{"formula": "Mg4Ag2Au3", "sg": "No. 12", "xc": "DFT-r2SCAN", "remark": "metallic, and in good metals electrons carry most of the heat", "bulk-to-shear modulus ratio": 4.17, "longitudinal elastic wave velocity (vl) [km/s]": 3.49, "transverse sound velocity [km/s]": 1.49, "average sound velocity [km/s]": 1.68, "TD [K]": 192, "minimum lattice thermal conductivity [W m-1 K-1]": 0.53}
{"formula": "Hf6N", "sg": "P-31c", "xc": "DFT-r2SCAN", "remark": "metallic, and in good metals electrons carry most of the heat", "bulk-to-shear modulus ratio": 1.86, "longitudinal elastic wave velocity (vl) [km/s]": 4.17, "transverse sound velocity [km/s]": 2.33, "average sound velocity [km/s]": 2.60, "TD [K]": 287, "minimum lattice thermal conductivity [W m-1 K-1]": 0.68}
{"formula": "Y4Au3Si", "sg": "Pmm2", "xc": "DFT-r2SCAN", "remark": "metallic, and in good metals electrons carry most of the heat", "bulk-to-shear modulus ratio": 3.10, "longitudinal elastic wave velocity (vl) [km/s]": 3.84, "transverse sound velocity [km/s]": 1.83, "average sound velocity [km/s]": 2.05, "TD [K]": 213, "minimum lattice thermal conductivity [W m-1 K-1]": 0.51}
{"formula": "Mn3TeO6", "sg": "No. 148", "xc": "r2SCAN+U", "bulk-to-shear modulus ratio": 2.53, "longitudinal elastic wave velocity (vl) [km/s]": 6.12, "transverse sound velocity [km/s]": 3.12, "average sound velocity [km/s]": 3.49, "TD [K]": 451, "minimum lattice thermal conductivity [W m-1 K-1]": 1.3}
{"formula": "C10H12N6O2", "sg": "No. 14", "xc": "r2SCAN+rVV10", "bulk-to-shear modulus ratio": 2.93, "longitudinal elastic wave velocity (vl) [km/s]": 3.95, "transverse sound velocity [km/s]": 1.91, "average sound velocity [km/s]": 2.15, "TD [K]": 309, "minimum lattice thermal conductivity [W m-1 K-1]": 1.0}
{"formula": "LaCoCuP2", "sg": "No. 119", "xc": "DFT-r2SCAN", "remark": "metallic, and in good metals electrons carry most of the heat", "bulk-to-shear modulus ratio": 1.95, "longitudinal elastic wave velocity (vl) [km/s]": 5.23, "transverse sound velocity [km/s]": 2.89, "average sound velocity [km/s]": 3.22, "TD [K]": 374, "minimum lattice thermal conductivity [W m-1 K-1]": 0.94}
{"formula": "La6SnBi", "sg": "P4/mmm", "xc": "DFT-r2SCAN", "remark": "metallic, and in good metals electrons carry most of the heat", "bulk-to-shear modulus ratio": 1.90, "longitudinal elastic wave velocity (vl) [km/s]": 3.20, "transverse sound velocity [km/s]": 1.78, "average sound velocity [km/s]": 1.98, "TD [K]": 185, "minimum lattice thermal conductivity [W m-1 K-1]": 0.37}
{"formula": "Zr5Ru4Ag", "sg": "No. 123", "xc": "DFT-r2SCAN", "remark": "metallic, and in good metals electrons carry most of the heat", "bulk-to-shear modulus ratio": 2.43, "longitudinal elastic wave velocity (vl) [km/s]": 5.38, "transverse sound velocity [km/s]": 2.77, "average sound velocity [km/s]": 3.10, "TD [K]": 353, "minimum lattice thermal conductivity [W m-1 K-1]": 0.89}